Al7Cu2Hf3 (space group R-3m) / MACE-MPA-0 (machine-learned potential) / bulk modulus 139 GPa